Simulation summary

vdW-DF run on ordered BaSe0.8Te0.2 in No. 71 finished: computed lowest direct bandgap = 2.372 eV
HSE run on FrZnBi, slab model of the (11-20) surface, thickness ~9 Å, P replacing the outermost Bi atoms finished: computed lowest direct bandgap = 1.514 eV
GGA-PBEsol run on SrHgPb in No. 186, (11-20) surface plane, film thickness 5.0 Å finished: computed lowest direct bandgap = 0.170 eV
HSE run on Rb2PdSSe in No. 44, (100) surface plane, film thickness 7.4 Å finished: computed lowest direct bandgap = 1.367 eV
GGA-PBEsol run on AgTeI in No. 12, (010) surface plane, film thickness 4.2 Å finished: computed lowest direct bandgap = 0.451 eV
HSE run on LiRhSe2 in P-3m1 finished: computed lowest direct bandgap = 1.574 eV
HSE run on Sr2AuBi in Fm-3m, (110) surface, 8.3 Å film (remark: doubtful: the gap is so narrow that the bands may be crossed or inverted) finished: computed lowest direct bandgap = 0.257 eV
HSE run on La4N2O3 in No. 12 finished: computed lowest direct bandgap = 2.833 eV
mTASK run on In2S3 in Pbam finished: computed lowest direct bandgap = 2.801 eV; vs measured: In2S3 (β, I41/amd): smallest direct gap = 2.0 eV (300 K, optical)
N12-SX run on KBaHgSb in No. 216, (110) surface plane, film thickness 14.4 Å finished: computed lowest direct bandgap = 1.054 eV
GGA-PBEsol run on SrBeSbH in No. 156 finished: computed lowest direct bandgap = 2.080 eV
GGA-PBEsol run on SnPo in No. 216, (110) surface plane, film thickness 7.6 Å finished: computed lowest direct bandgap = 0.688 eV
rev-vdW-DF2 run on ordered Hf0.5Zr0.5S0.5Se1.5 in No. 8, two-dimensional crystal, 1 layer thick finished: computed lowest direct bandgap = 0.588 eV
PBEsol+D3 run on Cd2SnBr6 in C2/m finished: computed lowest direct bandgap = 2.631 eV
HISS run on Sn2Zr3Se8 in No. 12, (110) surface plane, film thickness 6.7 Å finished: computed lowest direct bandgap = 1.695 eV
HISS run on MgAc2O4 in No. 139, (100) surface plane, film thickness 3.9 Å finished: computed lowest direct bandgap = 4.259 eV